DFT results

* palladium cadmium antimonide Pd3Cd3Sb2 in No. 6, ε_biax = +2% in the (010) plane: GGA-PBEsol average volume per atom 19 Å3/atom
* Pb2SnNb3O9 in P-3m1: GGA-PBEsol average volume per atom 13 Å3/atom